ordered Si$_{0.5}$Ge$_{0.5}$ (F-43m), silicon recoil atom, struck atom bonded to 4 Ge, 144 atoms per cell, 0 K, momentum transfer along [-1 -0.72 0.65], 11° off the direction to a bonded atom, Ge lying 2.4 Å downrange at a lateral offset of 0.5 Å | r2SCAN molecular dynamics | maximum kinetic energy of any atom other than the PKA at a recoil energy of 18.8 eV: 10.2 eV | maximum kinetic energy of any atom other than the PKA at a recoil energy of 20.6 eV: 11.3 eV
the reaction CO2* → CO* + O* on Al/Ni-terminated NiAl(110) precovered with 4.3 CO per nm², 0.94 nm² cell | rev-vdW-DF2 (remark: this method missed its lab check on clean surfaces' barriers; the saddle is mainly another motion than the bond's breaking) | activation barrier relative to the adsorbed reactant: 0.49 eV | E$_a$ of the reverse step, with the products adsorbed apart as the reference: 1.38 eV | transition-state energy relative to that on the clean surface, both referenced to the gas phase: -0.22 eV
gas-phase reaction TiCl3(OiPr) → TiHCl3 + Me2CO | r2SCAN-D4//PBE0-D3(BJ) (remark: not checked against measurements; the saddle lies below the separated products; a structure keeps a stray imaginary mode) | ΔH‡ (298 K), one step: 206.5 kJ/mol
the gas-phase ion-pair formation e⁻ + GaCl3(NH3) → GaCl2(NH3)⁺ + Cl⁻ + e⁻ | ωB97M-V//ωB97X-D3(BJ) (remark: not checked against measurements) | 0 K thermochemical threshold energy: 7.54 eV
reaction Ni(cyclo[CCHCHCHCH])* → Ni* + cyclo[CCHCHCHCH]* on Ni-terminated δ-Ni2Si(100) (axes b < a < c) | harmonic transition-state theory on rev-vdW-DF2 (remark: this method missed its lab check on barriers; the saddle has no imaginary mode on a rigid slab) | 200 °C forward rate constant, log10(k/s⁻¹): 4.7 | 300 °C forward rate constant, log10(k/s⁻¹): 6.1 | 400 °C forward rate constant, log10(k/s⁻¹): 7.0 | log10 of the site-normalized backward rate constant in s⁻¹ at unit coverages, 300 °C: 10.2
Si (Fd-3m), ordered alloy with As on 1 of 16 Si sites, neutral Si15As cell of symmetry F-43m, in tension along [111], other stresses relaxed | r²SCAN | transverse strain along [1-10] at 1% tensile strain: -0.2 % | transverse strain along [1-10] at 2.5% tensile strain: -0.6 % | transverse strain along [1-10] at 5% tensile strain: -1.0 % | transverse strain along [1-10] at 7.5% tensile strain: -1.3 % | transverse strain along [1-10] at 10% tensile strain: -1.6 % | transverse strain along [1-10] at 12.5% tensile strain: -1.8 %
aqueous [AgCl3(H2O)]²⁻, tetrahedral, singlet | ωB97M-V/SMD//B3LYP-D4 with 12 explicit outer waters | net IAO charge on the outer-sphere waters: -0.43 e
cyclo[CH$_2$CH$_2$CH$_2$CH$_2$CH$_2$CH$_2$]* → cyclo[CH$_2$CH$_2$CH$_2$CH$_2$CH$_2$CH]* + H* on Mo(111) | harmonic transition-state theory on r2SCAN+rVV10//rev-vdW-DF2 (remark: the same calculation in rev-vdW-DF2 missed its lab check on barriers) | 200 °C forward rate constant, log10(k/s⁻¹): 7.9 | 300 °C forward rate constant, log10(k/s⁻¹): 8.7 | 400 °C forward rate constant, log10(k/s⁻¹): 9.3 | log10 of the site-normalized backward rate constant in s⁻¹ at unit coverages, 300 °C: 4.3 | log10 of the probability of reaction per surface impingement from the gas at 300 °C: -0.3
180° polarization domain wall on (31-40) in wurtzite-structure BN, IDB* inversion domain boundary, kinks every 3½ unit cells, wall step by motion of these kinks | PBEsol (remark: not checked against measurements) | γ$_{DW}$: 910.1 mJ/m² | DW migration barrier (whole wall, one step): 457.7 mJ/m² | polarization difference across the domain wall: 426.7 μC/cm2
ring-opening reaction of cyclo[C(O)CCHCHCHCCH$_2$CH$_2$]* to adsorbed CCHCHCHCCH$_2$CH$_2$CO over Rh(211) | rev-vdW-DF2 (remark: this method missed its lab check) | activation barrier relative to the adsorbed reactant: 0.97 eV
a-InGaZnO (In:Ga:Zn = 1:3:6), In atom (bonded to 5 O; 3.66 Å from the defect) at an O vacancy (charge 0; the missing O was bonded to 1 In, 1 Ga and 1 Zn; nearest metals Ga at 1.7 Å, In at 1.8 Å, Zn at 2.5 Å, Zn at 3.3 Å and Zn at 3.5 Å) | HSE06 on r2SCAN geometries (remark: such values missed their lab check, which had only other elements; a learned potential made the glass) | C_Q (e²qQ/h) of ¹¹⁵In: 230 MHz
a-Al$_2$O$_3$ with a surface OH coverage of 7.2 per nm², reaction O-[C4H12NSi]* + MoCp2H2 → O-MoH(C5H5)2* + [C4H12NSi]H (MoCp2H2 = bis(cyclopentadienyl)dihydridomolybdenum) at a full inhibitor layer of bis(dimethylamino)dimethylsilane (bound by SiMe2(NMe2)2 + H* → SiC4H12N* + C2H7N; 1.8 per nm²), 1.11 nm² slab cell, gas phase at 10 Pa | transition-state theory on r2SCAN+rVV10 (remark: not checked against measurements; from a constrained structure, not a true saddle; one patch of a glass that a learned potential made; the separated products may be too high; the slab has a lower form; the true top may be higher; with estimated vibrations) | log10(r$_{net}$ / s⁻¹) per site at 150 °C, competing reactions neglected: -28.6 | log10(r$_{net}$ / s⁻¹) per site at 250 °C, competing reactions neglected: -23.3 | log10(r$_{net}$ / s⁻¹) per site at 350 °C, competing reactions neglected: -19.7
Cu (Fm-3m), Cd substituting for Cu at the unstable stacking fault for 1/6[11-2] slip on (111) | r²SCAN (remark: not checked against measurements) | ΔE$_{seg}$ (site adjacent to the fault plane, nearest position, negative = segregation favored): -0.100 eV | Δγ per 1% of sites (dilute random solution estimate): -4.5 mJ/m²
second transition state in the aqueous cleavage of the Sb-O bond of Sb(OH)2-OSb(OH)2 (a cluster model of the native oxide of a III-V compound of Sb) by F⁻, 3 further explicit waters, etchant at 1 mol/L, associative path; at this point: 2 H transfers | ωB97M-V/SMD//B3LYP-D4 | Sb-O Wiberg bond order (bond to the leaving group): 0.23 | q$_{IAO}$(central Sb): 1.62 e | intrinsic atomic orbital (IAO) charge of the departing oxygen: -0.90 e
single F-for-O substitution in amorphous-phase InGaZnO$_4$, O site with nearest neighbors before doping at 1.86 and 1.90 Å (Ga), 2.06 Å (Zn) and 2.29 Å (In), E$_C$ − E$_F$ = 0, energies referred to ½F$_2$ and ½O$_2$ | DD-PBE0 (remark: a learned potential made the glass; not checked against measurements; one site in one model; the ion has left its site, so it's more like an interstitial near a neutral vacancy) | formation energy in charge state -1: 0.50 eV
the gas-phase reaction PH2(tBu) + H2O → PH(tBu)(OH) + H2 | transition-state theory on ωB97M(2)//PBE0-D3(BJ) (remark: not checked against measurements; the barrier from the reactants' complex may be much higher) | log10 of the reaction frequency per molecule (s⁻¹) in 100 Pa of co-reactant at 200 °C: -26.9 | log10 of the reaction frequency per molecule (s⁻¹) in 100 Pa of co-reactant at 300 °C: -21.8 | log10 of the reaction frequency per molecule (s⁻¹) in 100 Pa of co-reactant at 400 °C: -18.2